Simulation summary

formula, space group, functional, interband ε2 (0.5 eV), interband ε2 (0.75 eV), interband ε2 (1 eV), interband ε2 (1.25 eV), interband ε2 (1.5 eV), interband ε2 (2 eV)
SnRhSc, "P6_3/mmc, No. 194", r²SCAN, 26, 16, 9.5, 12, 19, 15
Sn4PdIr3, "P2/m, No. 10", r²SCAN, 45, 21, 15, 18, 22, 16